Simulation summary

Calculations on NiMoF6 [No. 148] (+2.4% uniaxial strain parallel to [0001]) with HSE06 yield a V/N of 13.6 Å3/atom.